Computed values

At the DFT (r2SCAN) level, a Zn atom (bonded to 4 O; to 5 O without the defect; 2.33 Å from the defect) at an O vacancy holding one H (charge +1; as H on metal; the missing O was bonded to 1 Ga and 3 Zn; nearest metals Ga at 1.7 Å, Zn at 2.2 Å, Zn at 2.3 Å, Zn at 2.6 Å and Zn at 3.4 Å) in amorphous gallium-zinc oxide (1:2 Ga:Zn) (remark: not checked against measurements; a learned potential made the glass; without the cell's charged background, about 0.2 eV higher per unit of positive charge; with the core hole its sign may differ) shows an initial-state Zn 1s binding-energy shift (relative to its element's mean in the defect-free film) of 0.03 eV and an initial-state Zn 1s binding-energy shift (relative to the same atom without the defect) of 0.55 eV.

According to DFT (r2SCAN), a Zn atom (bonded to 5 O; 3.23 Å from the defect) at interstitial H (charge +1; as a hydroxyl; nearest metals Ga at 2.4 Å, Zn at 2.6 Å, Ga at 2.6 Å, Zn at 3.1 Å and Ga at 3.1 Å) in amorphous Ga-Zn oxide (Ga:Zn = 5:1) (remark: not checked against measurements; a learned potential made the glass; includes a lasting rearrangement of the glass; without the cell's charged background, about 0.2 eV higher per unit of positive charge; with the core hole its sign may differ) has an initial-state Zn 1s binding-energy shift (relative to its element's mean in the defect-free film) of -0.02 eV and an initial-state Zn 1s binding-energy shift (relative to the same atom without the defect) of 0.10 eV.

According to DFT (r2SCAN), a Zn atom (bonded to 3 O; to 4 O without the defect; 1.66 Å from the defect) at an O vacancy (charge 0; the missing O was bonded to 2 Ga and 1 Zn; nearest metals Ga at 1.4 Å, Zn at 1.7 Å, Ga at 1.8 Å, Zn at 3.3 Å and Ga at 3.5 Å) in amorphous gallium-zinc oxide (2:1 Ga:Zn) (remark: not checked against measurements; a learned potential made the glass; with the core hole its sign may differ) has an initial-state Zn 1s binding-energy shift (relative to its element's mean in the defect-free film) of 0.47 eV and an initial-state Zn 1s binding-energy shift (relative to the same atom without the defect) of 0.93 eV.

At the DFT (r2SCAN) level, a Zn atom (bonded to 4 O; 3.90 Å from the defect) at interstitial H (charge -1; as H on metal; nearest metals Zn at 1.7 Å, Zn at 1.7 Å, Zn at 2.9 Å, Zn at 3.1 Å and Zn at 3.2 Å) in amorphous indium-zinc oxide (1:5 In:Zn) (remark: not checked against measurements; a learned potential made the glass; usually not the lowest form at this charge; without the cell's charged background, about 0.2 eV higher per unit of positive charge; with the core hole its sign may differ) shows an initial-state Zn 1s binding-energy shift (relative to its element's mean in the defect-free film) of 0.01 eV and an initial-state Zn 1s binding-energy shift (relative to the same atom without the defect) of -0.04 eV.

According to DFT (r2SCAN), a Zn atom (bonded to 4 O; 3.60 Å from the defect) at an O vacancy with one H 2.9 Å away (charge -1; as H on metal; the missing O was bonded to 1 In and 3 Zn; the metals nearest to the vacant site are Zn at 1.5 Å, Zn at 1.6 Å, Zn at 1.9 Å, In at 2.7 Å and In at 2.9 Å) in amorphous In-Zn oxide (In:Zn = 1:2) (remark: not checked against measurements; a learned potential made the glass; metals trap two of the electrons, and in HSE06 such forms are almost never as stable as charge +1; without the cell's charged background, about 0.2 eV higher per unit of positive charge; with the core hole its sign may differ) has an initial-state Zn 1s binding-energy shift (relative to its element's mean in the defect-free film) of 0.05 eV and an initial-state Zn 1s binding-energy shift (relative to the same atom without the defect) of 0.01 eV.

According to DFT (r2SCAN), a Zn atom (bonded to 5 O; 2.59 Å from the defect) at an O vacancy holding two H (charge +2; as one H on metal and a hydroxyl; the missing O was bonded to 2 In and 2 Zn; nearest metals In at 1.9 Å, Zn at 2.1 Å, Zn at 2.2 Å, Ga at 3.1 Å and In at 3.2 Å) in amorphous In-Ga-Zn-O (In:Ga:Zn = 1:1:4) (remark: not checked against measurements; a learned potential made the glass; without the cell's charged background, about 0.2 eV higher per unit of positive charge; with the core hole its sign may differ) has an initial-state Zn 1s binding-energy shift (relative to its element's mean in the defect-free film) of 0.31 eV and an initial-state Zn 1s binding-energy shift (relative to the same atom without the defect) of 0.20 eV.

According to DFT (r2SCAN), a Zn atom (bonded to 4 O; to 5 O without the defect; 2.46 Å from the defect) at an O vacancy (charge +2; the missing O was bonded to 2 In and 2 Zn; nearest metals In at 2.2 Å, Zn at 2.3 Å, Zn at 2.5 Å, In at 2.7 Å and Zn at 2.9 Å) in amorphous indium-zinc oxide (1:1 In:Zn) (remark: not checked against measurements; a learned potential made the glass; includes a lasting rearrangement of the glass; without the cell's charged background, about 0.2 eV higher per unit of positive charge; with the core hole its sign may differ) has an initial-state Zn 1s binding-energy shift (relative to its element's mean in the defect-free film) of 0.24 eV and an initial-state Zn 1s binding-energy shift (relative to the same atom without the defect) of 0.32 eV.

At the DFT (r2SCAN) level, a Zn atom (bonded to 5 O; 2.59 Å from the defect) at interstitial H (charge -1; as a hydroxyl; nearest metals In at 2.3 Å, Zn at 2.3 Å, Zn at 2.6 Å, In at 2.7 Å and In at 2.8 Å) in amorphous In-Ga-Zn-O (In:Ga:Zn = 3:1:1) (remark: not checked against measurements; a learned potential made the glass; it may ionize in a larger cell; metals trap two of the electrons, and in HSE06 such forms are almost never as stable as charge +1; without the cell's charged background, about 0.2 eV higher per unit of positive charge; with the core hole its sign may differ) shows an initial-state Zn 1s binding-energy shift (relative to its element's mean in the defect-free film) of 0.10 eV and an initial-state Zn 1s binding-energy shift (relative to the same atom without the defect) of 0.05 eV.

According to DFT (r2SCAN), a Zn atom (bonded to 4 O; 3.74 Å from the defect) at an O vacancy holding one H (charge +1; as H on metal; the missing O was bonded to 1 Ga and 2 Zn; nearest metals Zn at 1.6 Å, Zn at 1.9 Å, Ga at 2.8 Å, Ga at 3.2 Å and Ga at 3.4 Å) in amorphous gallium-zinc oxide (1:1 Ga:Zn) (remark: not checked against measurements; a learned potential made the glass; includes a lasting rearrangement of the glass; without the cell's charged background, about 0.2 eV higher per unit of positive charge; with the core hole its sign may differ) has an initial-state Zn 1s binding-energy shift (relative to its element's mean in the defect-free film) of 0.26 eV and an initial-state Zn 1s binding-energy shift (relative to the same atom without the defect) of 0.15 eV.

At the DFT (r2SCAN) level, a Zn atom (bonded to 4 O; to 3 O without the defect; 3.46 Å from the defect) at an O vacancy holding one H (charge +1; as H on metal; the missing O was bonded to 2 Ga and 1 Zn; nearest metals Ga at 1.9 Å, Ga at 2.0 Å, Zn at 2.6 Å, Zn at 3.0 Å and Zn at 3.4 Å) in amorphous gallium-zinc oxide (1:5 Ga:Zn) (remark: not checked against measurements; a learned potential made the glass; without the cell's charged background, about 0.2 eV higher per unit of positive charge; with the core hole its sign may differ) shows an initial-state Zn 1s binding-energy shift (relative to its element's mean in the defect-free film) of 0.63 eV and an initial-state Zn 1s binding-energy shift (relative to the same atom without the defect) of -0.05 eV.

According to DFT (r2SCAN), a Zn atom (with a share of the trapped electrons; neighbours O at 1.90, 2.03 and 2.15 Å; nearest metal Ga at 2.41 Å; 1.73 Å from the defect) at an O vacancy (charge 0; the missing O was bonded to 2 In, 1 Ga and 1 Zn; nearest metals Zn at 1.7 Å, Ga at 2.0 Å, In at 2.4 Å, In at 2.6 Å and Ga at 3.2 Å) in amorphous In-Ga-Zn oxide (In:Ga:Zn = 4:1:1) (remark: not checked against measurements; a learned potential made the glass; with the core hole its sign may differ) has an initial-state Zn 1s binding-energy shift (relative to its element's mean in the defect-free film) of 1.03 eV and an initial-state Zn 1s binding-energy shift (relative to the same atom without the defect) of 0.53 eV.

According to DFT (r2SCAN), a Zn atom (bonded to 4 O; 3.14 Å from the defect) at interstitial H (charge -1; as H on metal; nearest metals In at 1.7 Å, Ga at 1.8 Å, Ga at 2.5 Å, Zn at 3.1 Å and Ga at 3.4 Å) in amorphous In-Ga-Zn-O (In:Ga:Zn = 1:2:1) (remark: not checked against measurements; a learned potential made the glass; usually not the lowest form at this charge; includes a lasting rearrangement of the glass; without the cell's charged background, about 0.2 eV higher per unit of positive charge; with the core hole its sign may differ) has an initial-state Zn 1s binding-energy shift (relative to its element's mean in the defect-free film) of 0.09 eV and an initial-state Zn 1s binding-energy shift (relative to the same atom without the defect) of -0.07 eV.